DFT results

Compound  Symmetry  Theory  Shear modulus G [GPa]  Young's modulus of elasticity [GPa]  experimental value
Cs2Cd3SnSe6  #15  r2SCAN+rVV10  10  26  -
4H-SiC  #186  r2SCAN+rVV10  202  469  Young's modulus 480 GPa (4H, single crystal, 298 K, p-type layer, doubly-clamped beams, resonant beam frequency); SiC (α, P63mc): shear modulus 178 GPa (ceramic, 298 K, sintered)
Ta4CoGe  #67  r2SCAN  120  304  -
RuIr3O8  #71  r2SCAN  108  288  -
ErFe2Ge2C  #123  r2SCAN  72  183  -
Nb2MoB6  #166  r2SCAN  191  473  -
Rb4La2BiSbF16  #1  PBEsol  20  52  -
Cs2CdSiSe4  #15  r2SCAN+rVV10  9  24  -
Cu3NbTe2S2  Cmm2  r2SCAN  26  64  -
AlHCl2  #71  r2SCAN+rVV10  23  56  -
TlBiSe2  #123  r2SCAN+rVV10  22  59  -
NaInP  #12  r2SCAN  17  44  -
CuMg5O6  #51  r2SCAN+U  119  288  -
Hf3GeO8  P-43m  r2SCAN  99  263  -
LuBeCrO4  #62  r2SCAN  68  180  -
Ni3O4  #12  r2SCAN+U  61  164  -